{"formula": "β-Si3N4", "sg": "P63/m", "case": "Pt on Si's site, charge -4, Pt relaxed off the site, no free-carrier scattering, 1e20 defects/cm³, averaged over directions", "xc": "PBEsol (partly with r2SCAN force constants) + T-matrix and Boltzmann transport", "remark": "the same calculation in r2SCAN missed its lab check on dopants that give free carriers; this method makes the pure crystal's conductivity far too high", "lattice thermal conductivity at 300 K (with only the defect's mass change) [W/(m K)]": 57.2}
{"formula": "zincblende aluminum arsenide", "case": "point defect Ge_As, charge -1, no free-carrier scattering, 1e20 defects/cm³", "xc": "r2SCAN + T-matrix and Boltzmann transport", "remark": "this method missed its lab check on dopants that give free carriers; the change in the bonds probably reaches beyond the atoms calculated", "lattice thermal conductivity at 300 K (with only the defect's mass change) [W/(m K)]": 100}
{"formula": "zincblende gallium(III) phosphide", "sg": "F-43m, cubic", "case": "point defect Mg_Ga, charge -1, no free-carrier scattering", "xc": "r2SCAN + T-matrix and Boltzmann transport", "remark": "this method missed its lab check on dopants that give free carriers; the defect's scattering is probably a little low", "lattice thermal conductivity at 300 K (1e17 defects/cm³) [W/(m K)]": 104, "lattice thermal conductivity at 300 K (1e18 defects/cm³) [W/(m K)]": 103, "lattice thermal conductivity at 300 K (1e19 defects/cm³) [W/(m K)]": 94.5, "lattice thermal conductivity at 300 K (1e20 defects/cm³) [W/(m K)]": 59.6, "lattice thermal conductivity at 300 K (1e21 defects/cm³) [W/(m K)]": 23.8}
{"formula": "zincblende gallium(III) arsenide", "sg": "F-43m, cubic", "case": "point defect Mo_Ga, charge +1, 2 unpaired electrons, no free-carrier scattering, 1e20 defects/cm³", "xc": "PBEsol (partly with r2SCAN force constants) + T-matrix and Boltzmann transport", "remark": "the same calculation in r2SCAN missed its lab check on dopants that give free carriers; leaves out scattering by the defect's spin or reorientation; from a small supercell, whose images affect the defect strongly", "lattice thermal conductivity at 300 K (with only the defect's mass change) [W/(m K)]": 33.8}
{"formula": "zincblende indium(III) arsenide", "case": "point defect Ge_As, charge -1, no free-carrier scattering, 1e20 defects/cm³", "xc": "PBEsol (partly with r2SCAN force constants) + T-matrix and Boltzmann transport", "remark": "the same calculation in r2SCAN missed its lab check on dopants that give free carriers; the defect's scattering is probably a little low; the change in the bonds probably reaches beyond the atoms calculated; the host's gap nearly or wholly closes in this functional", "lattice thermal conductivity at 300 K (free paths limited by boundaries to 20 nm) [W/(m K)]": 2.98, "lattice thermal conductivity at 300 K (free paths limited by boundaries to 100 nm) [W/(m K)]": 6.25, "lattice thermal conductivity at 300 K (free paths limited by boundaries to 1000 nm) [W/(m K)]": 12.3}
{"formula": "sapphire (aluminium oxide)", "case": "point defect Ni_Al, charge -1, 2 unpaired electrons, no free-carrier scattering, 1e20 defects/cm³, averaged over directions", "xc": "HSE06 (partly with r2SCAN force constants) + T-matrix and Boltzmann transport", "remark": "the same calculation in r2SCAN missed its lab check on dopants that give free carriers; the defect's scattering is probably a little low; leaves out scattering by the defect's spin or reorientation", "lattice thermal conductivity at 300 K (free paths limited by boundaries to 20 nm) [W/(m K)]": 11.5, "lattice thermal conductivity at 300 K (free paths limited by boundaries to 100 nm) [W/(m K)]": 18.5, "lattice thermal conductivity at 300 K (free paths limited by boundaries to 1000 nm) [W/(m K)]": 27.1}
{"formula": "bixbyite indium sesquioxide", "sg": "Ia-3, cubic", "case": "point defect H_O, charge +1, no free-carrier scattering", "xc": "r2SCAN + T-matrix and Boltzmann transport", "remark": "this method missed its lab check on dopants that give free carriers; the defect's scattering is probably a little low; rough, as an atom is too loosely held to be harmonic", "lattice thermal conductivity at 300 K (1e17 defects/cm³) [W/(m K)]": 13.4, "lattice thermal conductivity at 300 K (1e18 defects/cm³) [W/(m K)]": 13.4, "lattice thermal conductivity at 300 K (1e19 defects/cm³) [W/(m K)]": 12.9, "lattice thermal conductivity at 300 K (1e20 defects/cm³) [W/(m K)]": 10.1, "lattice thermal conductivity at 300 K (1e21 defects/cm³) [W/(m K)]": 5.41}
{"formula": "4H-SiC", "sg": "P63mc", "case": "Pt on C's site, 4H polytype, quasi-cubic (k) C site, charge +2, no free-carrier scattering, averaged over directions", "xc": "PBEsol (partly with r2SCAN force constants) + T-matrix and Boltzmann transport", "remark": "the same calculation in r2SCAN missed its lab check on dopants that give free carriers; the defect's scattering is probably a little low; rough, as it's largely extrapolated to long waves; from a small supercell, whose images affect the defect strongly", "lattice thermal conductivity at 300 K (1e21 defects/cm³) [W/(m K)]": 26.4}